Computed values

Q: What does r2SCAN+rVV10 on rev-vdW-DF2 geometries give for an ordered monolayer of the thiol C6H6S (R-SH → RS* + ½ H2, R = phenyl) on bare Cu(100) (4.51 molecules per nm², 2 per cell) (remark: this kind of calculation missed its lab check; without the metal adatoms that real thiolates bind; such changes were mostly too negative)?
A: The work function change upon coating is -1.57 eV.

Task: estimate the r2SCAN + Landauer transport result for Mg-decorated Σ5 (210)[001] symmetric tilt GB in face-centred cubic Rh (solute in place of Rh, solute density per area 6.19 nm⁻²) (remark: this method missed its lab check on pure metals' clean boundaries; may not be converged).
Answer: impurity-induced excess boundary resistance (resistance × area) 0.284 fΩ m², specific resistance (resistance × area) 0.593 fΩ m², mean probability of electron backscattering at the interface 58.3 % and Landauer–Büttiker conductance per unit area 0.9830 ×10¹⁵ S/m²

Task: estimate the HSE result for Au on Ga's site in InGaZnO4 (space group P2/m) (with its cations ordered, in its lowest form at each charge) (remark: the supercell may bias an open shell's anisotropy; not checked against measurements).
Answer: E_f(strained) − E_f(unstrained) for q = -1 at E_F = E_VBM, hydrostatic ΔV/V_0 = -1.5% 165 meV, E_f(strained) − E_f(unstrained) for q = -1 at E_F = E_VBM, hydrostatic ΔV/V_0 = +1.5% -165 meV, ΔE_form (-2% biaxial strain, (001) plane, q = -1, E_F at VBM) 421 meV, ΔE_form (+2% biaxial strain, (001) plane, q = -1, E_F at VBM) -391 meV, formation energy change ΔE_form at the VBM for defect charge -1 (uniaxial stress ∥ [100], -1% strain) 26 meV and formation energy change ΔE_form at the VBM for defect charge -1 (uniaxial stress ∥ [100], +1% strain) -40 meV

Q: What does RPBE give for cubic Ta (space group No. 229) (constant hydrostatic P = −2 GPa, tension ∥ [100], other σ_ij relaxed, σ and ε referenced to the state under P alone)?
A: The true tensile stress at 1% strain is 1.20 GPa, the true tensile stress at 2.5% strain is 3.03 GPa, the true tensile stress at 5% strain is 5.86 GPa, the true tensile stress at 7.5% strain is 7.92 GPa, the true tensile stress at 10% strain is 9.66 GPa and the true tensile stress at 12.5% strain is 11.1 GPa.

Task: estimate the harmonic transition-state theory on optB88-vdW//rev-vdW-DF2 result for W(CH3)Br* → WBr* + CH3* on W(110) (remark: the same calculation in rev-vdW-DF2 missed its lab check on barriers).
Answer: log10 of the forward rate constant in s⁻¹ at 200 °C 3.6, log10 of the forward rate constant in s⁻¹ at 300 °C 5.3, log10 of the forward rate constant in s⁻¹ at 400 °C 6.4 and 300 °C reverse rate constant per site at unit coverages, log10(k/s⁻¹) 6.9

Task: estimate the B2GP-PLYP-D3(BJ)//ωB97X-D3(BJ) result for the gas-phase dissociative ionization e⁻ + B(CF3)2 → B(CF3)⁺ + CF3 + 2 e⁻ (remark: not checked against measurements).
Answer: thermodynamic threshold (T = 0 K) 13.37 eV

Q: What does r2SCAN+rVV10//rev-vdW-DF2 give for the reaction HI* + O* → OH* + I* on Al/Sc-terminated Al3Sc(111) (remark: the same calculation in rev-vdW-DF2 missed its lab check)?
A: The activation barrier with respect to the separately adsorbed reactants is 0.15 eV.

Q: What does r2SCAN-D4//ωB97X-D3(BJ) give for the gas-phase dissociative electron attachment e⁻ + GaMe2(nBu) → GaMe(nBu)⁻ + CH3 (remark: not checked against measurements)?
A: The thermodynamic threshold (T = 0 K) is 2.02 eV.